According to r2SCAN+D3(BJ), triclinic CH7Ga3O (P-1, no. 2) (at a pressure of 1.5 GPa) has a wavenumber of the lowest-lying optical phonon at the Brillouin zone centre (negative if imaginary) of 33.07 cm-1. According to DFT-PBEsol, Y2Ag5Si2 (P4/mmm) has a wavenumber of the lowest-lying optical phonon at the Brillouin zone centre (negative if imaginary) of 54.29 cm-1. At the DFT-PBEsol level, Ag3VTe4 (P-43m) shows a wavenumber of the lowest-lying optical phonon at the Brillouin zone centre (negative if imaginary) of 35.67 cm-1 and a ne − no of 0.000. At the DFT-HSE06 level, tetragonal Pd2NiIn (P4/mmm, no. 123) shows a wavenumber of the lowest-lying optical phonon at the Brillouin zone centre (negative if imaginary) of 119.1 cm-1. According to PET-OMat-S+D3(BJ) (machine-learned potential), monoclinic C2H9N4Te4P (Cc, no. 9) (at a pressure of 2.5 GPa) has a wavenumber of the lowest-lying optical phonon at the Brillouin zone centre (negative if imaginary) of 19.97 cm-1. According to PET-MAD-S 1.6 (machine-learned potential), monoclinic SbAs3Te6 (P21/m, no. 11) has a wavenumber of the lowest-lying optical phonon at the Brillouin zone centre (negative if imaginary) of 18.73 cm-1. According to MACE-MPA-0+D3(BJ) (machine-learned potential), orthorhombic ordered Ge0.5Sn0.25Si0.25O2 (Pmmm, no. 47) has a wavenumber of the lowest-lying optical phonon at the Brillouin zone centre (negative if imaginary) of 112.1 cm-1. According to optB88-vdW, cubic RbKCdTe (F-43m, no. 216) has a wavenumber of the lowest-lying optical phonon at the Brillouin zone centre (negative if imaginary) of 46.43 cm-1. At the PET-MAD-S 1.6 (machine-learned potential) level, Mg3Pd4Al (I4/mmm) shows a wavenumber of the lowest-lying optical phonon at the Brillouin zone centre (negative if imaginary) of 97.74 cm-1. At the r2SCAN+D3(BJ) level, triclinic C4H5BrN2O (P-1, no. 2) (at a pressure of 3 GPa) shows a wavenumber of the lowest-lying optical phonon at the Brillouin zone centre (negative if imaginary) of -61.31 cm-1. According to PET-OMat-S (machine-learned potential), AgCuAl4 (C2/m) has a wavenumber of the lowest-lying optical phonon at the Brillouin zone centre (negative if imaginary) of 68.64 cm-1. At the DFT-PBEsol level, cubic LaMn2 (Fd-3m, no. 227) (remark: not the ground state) shows a wavenumber of the lowest-lying optical phonon at the Brillouin zone centre (negative if imaginary) of 111.4 cm-1. At the PET-OMat-S+D3(BJ) (machine-learned potential) level, trigonal ordered MoS0.5Se1.5 (P3m1, no. 156) (+3% (0001) biaxial strain) shows a wavenumber of the lowest-lying optical phonon at the Brillouin zone centre (negative if imaginary) of 26.72 cm-1. According to PET-OMat-S (machine-learned potential), monoclinic Pb2GeTe4 (P21/m, no. 11) has a wavenumber of the lowest-lying optical phonon at the Brillouin zone centre (negative if imaginary) of -48.96 cm-1. According to DFT-PBEsol, rhombohedral gallium monophosphide (R-3m, no. 166) (strained +3% in shear between [11-20] and [1-100]) has a wavenumber of the lowest-lying optical phonon at the Brillouin zone centre (negative if imaginary) of 69.63 cm-1. At the PET-OMat-S (machine-learned potential) level, tetragonal Ca2BiI (P4/mmm, no. 123) shows a wavenumber of the lowest-lying optical phonon at the Brillouin zone centre (negative if imaginary) of 37.73 cm-1.